Relaxed structures from a DFT study of the aqueous cleavage of the Si-N bond of Si(OH)3-NH2 (a cluster model of silicon nitride) by water (helped by H2SO4); 3 further explicit waters, its parts already together

They can include metastable forms and fragments. Learned potentials proposed many of the starting structures.

The reactants' complex (15 H, 1 N, 11 O, 1 S and 1 Si atoms, singlet), relaxed in B3LYP-D4 in a continuum of water:
29
pbc="F F F"
O -0.6 -0.414 2.737
Si -1.222 -0.963 1.361
O -2.368 -2.036 1.762
O -1.673 0.227 0.367
N 0.081 -1.877 0.479
O -0.178 2.563 0.336
O 0.097 0.139 -3.45
S -1.073 -0.834 -3.041
O -2.004 -0.051 -2.205
O -0.473 -1.934 -2.275
O -1.657 -1.25 -4.301
O 1.27 1.45 2.357
O 2.397 -0.265 0.532
O 1.369 1.243 -1.549
H 0.107 0.29 2.702
H -3.008 -2.354 1.106
H -1.823 0.095 -0.618
H 0.238 -2.816 0.867
H -0.134 -1.99 -0.539
H -0.638 3.415 0.278
H 1.818 0.644 -0.908
H 1.623 1.999 3.074
H 1.001 -1.372 0.519
H 0.815 2.059 1.725
H -0.877 1.872 0.375
H 2.209 0.359 1.273
H 3.31 -0.568 0.651
H 0.805 1.818 -0.981
H 0.589 0.553 -2.634

A reactant or product on its own (10 H, 8 O and 1 S atoms, singlet), relaxed in B3LYP-D4 in a continuum of water:
19
pbc="F F F"
O -0.894 -2.534 0.384
O 0.888 1.39 2.211
O 2.268 1.743 -0.114
O -1.164 0.086 1.201
O 0.932 -0.287 -1.565
S -0.41 -0.269 -2.107
O -0.578 0.137 -3.471
O -1.026 -1.68 -1.961
O -1.295 0.657 -1.238
H -0.034 -2.928 0.604
H -0.957 -1.706 0.918
H 1.443 1.552 1.405
H 1.445 0.863 2.804
H 1.82 1.099 -0.7
H 2.109 2.607 -0.524
H -1.969 0.333 1.684
H -0.398 0.568 1.646
H -0.937 -2.083 -0.978
H -1.243 0.454 -0.199
